Crystal; System; Method; Remark; Result
bare W(110); "reaction Hf(MeCp)2Me(OMe) → C14H19HfO* + H* (by C-H scission; Hf(MeCp)2Me(OMe) = methoxo(methyl)bis(methylcyclopentadienyl)hafnium) at a full inhibitor layer of (dimethylamino)trimethylsilane (bound by SiMe3(NMe2) → SiC5H14N* + ½ H2; 2.0 per nm²), 1.48 nm² cell, gas at 10 Pa"; transition-state theory on r2SCAN+rVV10; "not checked against measurements; assumes that the H is carried off; from a constrained structure, not a true saddle; the inhibitors move aside, over an unknown barrier; the top may be a constrained point on the way into the layer; with estimated vibrations"; "log10 of the net rate per site in s⁻¹ at 150 °C, ignoring competing reactions -6.1; log10 of the net rate per site in s⁻¹ at 250 °C, ignoring competing reactions -5.9; log10 of the net rate per site in s⁻¹ at 350 °C, ignoring competing reactions -5.7"
amorphous Si3N4, surface groups: 4.3 NH2/nm² + 4.3 NH/nm²; "reaction [C6H4N3]* + Hf(NMe2)4 → NMe2* + [C6H4N3]Hf(NMe2)3 (Hf(NMe2)4 = tetrakis(dimethylamido)hafnium) at a full inhibitor layer of benzotriazole (bound by benzotriazole + NH2* → C6H4N3* + NH3; 3.4 per nm²), A = 1.16 nm², P = 10 Pa"; transition-state theory on rev-vdW-DF2//r2SCAN+rVV10; "not checked against measurements; from a constrained structure, not a true saddle; its edge-sharing tetrahedra may be unusually reactive; one patch of a glass that a learned potential made; the final products' energy is unknown; the slab has a lower form; with estimated vibrations"; "log10 of the net rate per site in s⁻¹ at 150 °C, ignoring competing reactions -40.1; log10 of the net rate per site in s⁻¹ at 250 °C, ignoring competing reactions -33.7; log10 of the net rate per site in s⁻¹ at 350 °C, ignoring competing reactions -29.4"
amorphous Al2O3 with 7.2 OH/nm²; "reaction C5H15N2Si* + H* → CH4 + C4H12N2Si* at a full inhibitor layer of tris(dimethylamino)(methyl)silane (bound by SiMe(NMe2)3 + H* → SiC5H15N2* + C2H7N; 1.8 per nm²), 1.11 nm² periodic slab model"; transition-state theory on r2SCAN+rVV10; "this method missed its lab check on layers' densities and losses; one patch of a glass that a learned potential made; the slab has a lower form; with estimated vibrations"; "log10 of the net rate per site in s⁻¹ at 150 °C, ignoring competing reactions -4.6; log10 of the net rate per site in s⁻¹ at 250 °C, ignoring competing reactions -1.1; log10 of the net rate per site in s⁻¹ at 350 °C, ignoring competing reactions 1.4; log10 of the net rate per site in s⁻¹ at 450 °C, ignoring competing reactions 3.1"
bare TiN(100); "reaction NMe3 → C3H8N* + H* (by C-H scission, on the surface's metal atoms; NMe3 = trimethylamine), 1.16 nm² cell, gas at 10 Pa"; transition-state theory on r2SCAN+rVV10; "this method missed its lab check on sticking probabilities; assumes that the H is carried off"; "log10 of the net rate per site in s⁻¹ at 150 °C, ignoring competing reactions -8.7; log10 of the net rate per site in s⁻¹ at 250 °C, ignoring competing reactions -7.0; log10 of the net rate per site in s⁻¹ at 350 °C, ignoring competing reactions -5.9; log10 of the net rate per site in s⁻¹ at 450 °C, ignoring competing reactions -5.0"
clean Cu(111) surface; "reaction C5H4N* + H2O → pyridine + OH* at a full inhibitor layer of pyridine (bound by pyridine → C5H4N* + ½ H2; 4.7 per nm²), A = 1.48 nm², P = 10 Pa"; transition-state theory on rev-vdW-DF2//r2SCAN+rVV10; "r2SCAN+rVV10 missed its lab check on layers' densities and losses; a higher saddle may lie on the way"; "log10 of the net rate per site in s⁻¹ at 150 °C, ignoring competing reactions -7.6; log10 of the net rate per site in s⁻¹ at 250 °C, ignoring competing reactions -6.0; log10 of the net rate per site in s⁻¹ at 350 °C, ignoring competing reactions -4.9; log10 of the net rate per site in s⁻¹ at 450 °C, ignoring competing reactions -4.1"
amorphous Ta2O5 with 4.7 OH/nm²; "reaction C6H6N* + H2O → aniline + OH* at a full inhibitor layer of aniline (bound by aniline + OH* → C6H6N* + H2O; 3.9 per nm²), A = 1.27 nm², P = 10 Pa"; transition-state theory on HSE06-D3(BJ)//r2SCAN+rVV10; "r2SCAN+rVV10 missed its lab check on layers' densities and losses; one patch of a glass that a learned potential made; the loss may only thin the layer; the slab has a lower form"; "log10 of the net rate per site in s⁻¹ at 150 °C, ignoring competing reactions 2.3; log10 of the net rate per site in s⁻¹ at 250 °C, ignoring competing reactions 2.7; log10 of the net rate per site in s⁻¹ at 350 °C, ignoring competing reactions 2.4; log10 of the net rate per site in s⁻¹ at 450 °C, ignoring competing reactions 2.2"
amorphous SiO2 with 4.1 OH/nm²; "reaction O-H* + RuO4 → O-RuO3(OH)* at a full inhibitor layer of acetic acid (bound by AcOH + OH* → C2H3O2* + H2O; 3.4 per nm²), less one molecule per cell,, A = 1.45 nm², P = 10 Pa"; transition-state theory on HSE06-D3(BJ)//r2SCAN+rVV10; "not checked against measurements; its electronic state is in doubt; one patch of a glass that a learned potential made; the product can fall back, so it assumes a further step that takes 1 s; the slab has a lower form; with estimated vibrations"; "log10 of the net rate per site in s⁻¹ at 150 °C, ignoring competing reactions -20.9; log10 of the net rate per site in s⁻¹ at 250 °C, ignoring competing reactions -19.2; log10 of the net rate per site in s⁻¹ at 350 °C, ignoring competing reactions -18.1"
amorphous HfO2 with 6.7 OH/nm²; "reaction O-H* + Hf(NMe2)4 → O-Hf(NMe2)3* + HNMe2 (Hf(NMe2)4 = tetrakis(dimethylamido)hafnium) at a full inhibitor layer of bis(dimethylamino)dimethylsilane (bound by SiMe2(NMe2)2 + H* → SiC4H12N* + C2H7N; 1.7 per nm²), less one molecule per cell,, A = 1.19 nm², P = 10 Pa"; transition-state theory on r2SCAN+rVV10; "not checked against measurements; one patch of a glass that a learned potential made; other bonds change too; with estimated vibrations"; "log10 of the net rate per site in s⁻¹ at 150 °C, ignoring competing reactions 4.1; log10 of the net rate per site in s⁻¹ at 250 °C, ignoring competing reactions 4.1; log10 of the net rate per site in s⁻¹ at 350 °C, ignoring competing reactions 4.0"
bare Ru(0001); "reaction Ru(tmm)(CO)3 → Ru(tmm)(CO)3* (between the inhibitors; Ru(tmm)(CO)3 = tricarbonyl(trimethylenemethane)ruthenium) at a full inhibitor layer of ethanol (bound by EtOH → C2H5O* + ½ H2; 5.7 per nm²), less one molecule per cell,, 1.57 nm² cell, gas at 10 Pa"; transition-state theory on rev-vdW-DF2//r2SCAN+rVV10; "not checked against measurements; from a constrained structure, not a true saddle; the inhibitors move aside, over an unknown barrier; the top may be a constrained point on the way into the layer; with estimated vibrations"; "log10 of the net rate per site in s⁻¹ at 150 °C, ignoring competing reactions -7.3; log10 of the net rate per site in s⁻¹ at 250 °C, ignoring competing reactions -6.2; log10 of the net rate per site in s⁻¹ at 350 °C, ignoring competing reactions -5.4"
Cu2O(100) with 5.6×10¹⁴ cm⁻² bridging OH (copper native oxide model); reaction O-H* + Ru(tmm)(CO)3 → O-Ru(CO)3(tmm·H)* (Ru(tmm)(CO)3 = tricarbonyl(trimethylenemethane)ruthenium), A = 1.43 nm², P = 10 Pa; transition-state theory on rev-vdW-DF2//r2SCAN+rVV10; "this method missed its lab check on sticking probabilities; the product can fall back, so it assumes a further step that takes 1 s; with estimated vibrations"; "log10 of the net rate per site in s⁻¹ at 150 °C, ignoring competing reactions -12.1; log10 of the net rate per site in s⁻¹ at 250 °C, ignoring competing reactions -12.4; log10 of the net rate per site in s⁻¹ at 350 °C, ignoring competing reactions -12.7; log10 of the net rate per site in s⁻¹ at 450 °C, ignoring competing reactions -12.8"
Si(100)(2×1) saturated with one OH/H pair per dimer (all OH on one side of the row); reaction OH* + BuSH → SBu* + H2O (BuSH = butanethiol), A = 1.18 nm², P = 10 Pa; transition-state theory on optB88-vdW//r2SCAN+rVV10; r2SCAN+rVV10 missed its lab check on sticking probabilities; "log10 of the net rate per site in s⁻¹ at 150 °C, ignoring competing reactions -6.5; log10 of the net rate per site in s⁻¹ at 250 °C, ignoring competing reactions -5.6; log10 of the net rate per site in s⁻¹ at 350 °C, ignoring competing reactions -5.0; log10 of the net rate per site in s⁻¹ at 450 °C, ignoring competing reactions -4.5"
amorphous TiO2 with 4.1 OH/nm²; "reaction C6H6N* + H2 → aniline + H* at a full inhibitor layer of aniline (bound by aniline + OH* → C6H6N* + H2O; 2.7 per nm²), A = 1.46 nm², P = 10 Pa"; transition-state theory on optB88-vdW//r2SCAN+rVV10; "r2SCAN+rVV10 missed its lab check on layers' densities and losses; one patch of a glass that a learned potential made"; "log10 of the net rate per site in s⁻¹ at 150 °C, ignoring competing reactions -12.6; log10 of the net rate per site in s⁻¹ at 250 °C, ignoring competing reactions -8.9; log10 of the net rate per site in s⁻¹ at 350 °C, ignoring competing reactions -6.6; log10 of the net rate per site in s⁻¹ at 450 °C, ignoring competing reactions -5.2"